Simulation summary

We ran r2SCAN+rVV10 on scandium and tungsten co-doped tetragonal-phase HfO$_{2}$ (P42/nmc), at 12.5% and 6.25% of cation sites, respectively (fully relaxed, single Hf$_{26}$Sc$_{4}$W$_{2}$O$_{64}$ SQS) (remark: the tetragonal cell is distorted, and is tetragonal only on average; the atoms moved further after the cell was relaxed, which leaves some stress) and found that its mean q$_{B}$(Sc) is 2.14 e, its mean q$_{B}$(Hf) is 2.74 e, its mean q$_{B}$(W) is 3.14 e and its mean q$_{B}$(O) is -1.34 e.